Simulation summary

r2SCAN+rVV10 run on KNaSb₂Se₄ (space group #1) finished: lowest optical vibration at Γ = 37 cm⁻¹, highest vibration at Γ, with the longitudinal shift = 260 cm⁻¹
r2SCAN+U run on NaCa₂GdFe₄Ti₈O₂₄ (space group #25) finished: lowest optical vibration at Γ = 54 cm⁻¹
r2SCAN+U run on BiRuO₄ (space group #14) finished: lowest optical vibration at Γ = 52 cm⁻¹
r2SCAN+U run on NiWO4 (space group P2/c) finished: lowest optical vibration at Γ = 99 cm⁻¹
r2SCAN+U run on FeVO₄ (space group #12) finished: lowest optical vibration at Γ = -30 cm⁻¹
r²SCAN run on Gd₂Si₂O₇ (space group #227) finished: lowest optical vibration at Γ = 49 cm⁻¹
r²SCAN run on Gd₃ScO₆ (space group #14) finished: lowest optical vibration at Γ = 54 cm⁻¹
r2SCAN+U run on Cu₃Nb₂O₈ (space group #2) finished: lowest optical vibration at Γ = 106 cm⁻¹